According to HSE06 ΔSCF, a Hf atom (bonded to 5 O at 1.95 to 2.20 Å and 1 H at 2.02 Å; bonded to the added H; 0.8 Å into the amorphous HfO2 from the interface) at an O vacancy with added H (charge +1; 1.2 Å into the amorphous HfO2 from the interface) in a stack of bilayer of a-HfO2 on top of a-SiO2 (remark: atoms' shifts narrowly missed their lab check; one small model of the interface; the frozen core made Hf's shifts 21% too large in test molecules) has an EB(Hf 4f, with defect) − EB(Hf 4f, same atom without defect) of 0.35 eV.

At the r2SCAN level, tetragonal (P42/nmc) Hf0.5Zr0.5O2 with La on 3.12% of the cation sites and H on 1.56% of the anion sites (stress-free, one quasi-random Zr16Hf15LaO63H cell) (remark: the same calculation in r2SCAN+rVV10 missed its lab check) shows an orientationally averaged static dielectric constant, clamped cell of 72.7, a minimum principal value of the static relative permittivity tensor at fixed strain of 18.7, an intermediate principal static dielectric constant at constant strain of 85.4 and a highest principal component of the static clamped-strain permittivity of 114.0.

According to r2SCAN molecular dynamics, the recoil ejection of Cl from the surface of rearranged form of amorphous InGaZnO4 with OH, then modified (added HCl: 3.4 per nm²) (kick along the outward normal to the Cl atom, which has 1 Cl-Zn bond to the surface and is outermost, 1.16 nm² cell at 0 K) (remark: not checked against measurements; the fragment may still share charge with the slab where its flight was stopped; a learned potential made the glass) has a threshold recoil energy Eth of 5.56 eV and a recoil threshold energy normalised by the frozen-atom removal energy of 1.22.

At the r2SCAN with semicore states level, an O atom (bonded to 1 In and 3 Ga at 1.90 to 2.19 Å) in amorphous In-Ga oxide (In:Ga = 1:2) (defect-free, quenched sample 7) (remark: such values missed their lab check; a learned potential made the glass; the sign means little, as η is near 1) shows a ¹⁷O C_Q of 2.77 MHz.

According to r2SCAN, Br trapped at a vacancy of Ta in TaN in P-6m2 (Br next to 6 N and 7 Ta, including the vacancy's formation, Br taken from HBr with release of H2, removed Ta referred to the pure element) (remark: not checked against measurements) has a solution energy without ZPE correction of 8.70 eV and a zero-point-corrected energy of solution ΔE_sol of 8.71 eV.

At the optB86b-vdW on r2SCAN geometries level, scandium replacing ruthenium in cubic TiRu in Pm-3m (remark: not checked against measurements; may not be converged with the cell's size) shows a Sc impurity formation energy, referenced to bulk Sc and bulk Ru of 2.48 eV.

At the HSE06 level, the sodium interstitial in orthorhombic lead(II) zirconate in Pbam shows a nearest-neighbour Na–O distance, charge state +1 of 2.16 angstrom.

According to HISS, interstitial molecular O2 in amorphous In-Ga-Zn-O with In:Ga:Zn of 1:3:6 (mean over sites next to voids) (remark: a learned potential made the glass; not checked against measurements; only 4 of 8 sites gave a value; it may sooner change its charge at most sites; a lower hop is often missed; one hop doesn't show how mobile it is; the sites that gave a value needn't be typical) has a lowest single-hop diffusion barrier for O2 (q = 0) of 2.00 eV.

According to r2SCAN+rVV10//rev-vdW-DF2, H atom transfer from adsorbed CH2NH to the Al-terminated Ni2Al3(10-11) surface, leaving CHNH* (remark: the same calculation in rev-vdW-DF2 missed its lab check) has an Ea from the adsorbed reactant of 0.80 eV and an ETS − E(gas-phase reactant) of -2.00 eV.

At the level of a mean-field microkinetic model on RPBE//rev-vdW-DF2 (worse than guessing on published processes), thermal ALD of TiN on N/Ti-terminated TiN(100) from TiI4, then H2, then NH3 (doses: 10 Pa for 2 s then 100 Pa for 10 s then 100 Pa for 10 s, with 5 s purges) (remark: this model missed its lab check; the model lacks some of a nitride's states, so a lack of growth may be false; no growth of TiN; that may be false, as this functional puts deposition too far uphill) shows a net growth per cycle (GPC) of N at 100 °C of 0.00 atoms/nm², a net growth per cycle (GPC) of Ti at 100 °C of 0.00 atoms/nm², a net growth per cycle (GPC) of N at 200 °C of 0.00 atoms/nm², a net growth per cycle (GPC) of Ti at 200 °C of 0.00 atoms/nm², a net growth per cycle (GPC) of N at 300 °C of 0.00 atoms/nm² and a net growth per cycle (GPC) of Ti at 300 °C of 0.00 atoms/nm².

At the r2SCAN level, cubic ZnS (F-43m) with Al on 6.25% of the Zn sites (1.6×10²¹ cm⁻³) (periodic array of neutral dopants, at the undoped r2SCAN lattice, no spin-orbit coupling) (remark: the same calculation in HSE06 missed its lab check; the sampled k-points may miss some valleys) shows an electron optical effective mass of 0.515 mₑ and an unscreened plasma energy ħω_p of 2.07 eV.

At the r2SCAN level, the complex formed by carbon replacing oxygen and carbon replacing oxygen in orthorhombic hafnium(IV) oxide in Pca21 (charge -1, at a 4-fold site of O, C1 symmetry, atom: the other of the defect's two C, with 1 C, 4 Hf and 1 O as neighbours) shows an ωE (stiffest axis, all other atoms clamped) of 818 cm⁻¹, an Einstein wavenumber along the intermediate principal axis (all other atoms fixed) of 701 cm⁻¹ and a ν̃_E (softest axis, all other atoms fixed) of 469 cm⁻¹.